{"compound": "WN", "space_group": "Pm-3m", "system": "Ir migration by the interstitial mechanism", "method": "PBEsol on r2SCAN geometries", "remark": "not checked against measurements", "migration energy for three-dimensional diffusion [eV]": 5.41, "solution energy at the highest saddle point, relative to bulk Ir [eV]": 7.97, "ΔE (true interstitial − most stable form, on a host atom's site) [eV]": 0.75, "Em for the direct interstitial mechanism, solute never residing on a host site [eV]": 5.66}
{"compound": "trigonal Ta2N (tantalum heminitride)", "space_group": "No. 162", "system": "interstitial chromium (Cr(i)) diffusion", "method": "PBEsol on r2SCAN geometries", "remark": "not checked against measurements", "migration barrier within the (001) plane [eV]": 0.77, "migration energy for three-dimensional diffusion [eV]": 0.91, "solution energy at the highest saddle point, relative to bulk Cr [eV]": 7.06, "ΔE (true interstitial − most stable form, on a host atom's site) [eV]": 0.04, "Em for the direct interstitial mechanism, solute never residing on a host site [eV]": 0.73}